B4 Cr1 Nb5 Ru10 (space group P4/m, no. 83)
functional: PBE
calculated E_CBM − E_VBM over the mesh k-points only (may exceed the true Eg, taken as 0 if below 0.1 eV): 0.00 eV

LuGd2Ru4Ge4 (space group Immm)
functional: PBE+U
calculated E_CBM − E_VBM over the mesh k-points only (may exceed the true Eg, taken as 0 if below 0.1 eV): 0.00 eV